Simulation summary

| Formula | Space group | Case | Theory | Theoretical band gap E<sub>g</sub> [eV] |
|---|---|---|---|---|
| Ti5NbTa2C6 | Amm2 | - | HSE06 | 0.00 |
| VMnAl<sub>2</sub> | F-43m | (110) surface plane, 8.3 Å thick | PBEsol+DMFT | 0.00 |